Formula, Symmetry, Functional, Result
LiSeF5, Cc, hybrid DFT (HSE06), calculated band gap 7.16 eV
RbK2BAs2, C2/c, DFT (r2SCAN), r2SCAN gap without the coupling 1.88 eV
ZnAuF5, P-1, DFT (r2SCAN), shear modulus 20.1 GPa; Young's modulus 51.5 GPa; Poisson ratio 0.28; density 6.09 g/cm³; hydrostatic bulk modulus 31.9 GPa; universal anisotropy index 4.8
Sr9Pb3N2, P-3m1, DFT (r2SCAN), plasma frequency 1.92 eV; rms Fermi velocity 3.11 ×10⁵ m/s; resistivity times mean free path 46.9 ×10⁻¹⁶ Ω m²; lowest plasma frequency 1.79 eV; highest plasma frequency 1.98 eV; resistivity times mean free path along best axis 43.7 ×10⁻¹⁶ Ω m²